Simulation summary

crystal & symmetry & system & theory & conduction band minimum below the vacuum level [eV] \\
\hline
InAl3As3Sb & Cm & (010) surface, 4.2 Å film & r2SCAN+D3(BJ) & 3.62 \\